Simulation summary

According to ωB97X-D3(BJ), the reactant complex (RC) for the ligand-exchange reaction ReF6 + Zn(C2H5)2 → Re(C2H5)F5 + Zn(C2H5)F in the gas phase (S = 1/2) has a r_Zn–F (bond formed during the reaction) of 2.86 Å and a Mayer bond order of the new Zn–F bond made by the reaction of 0.02.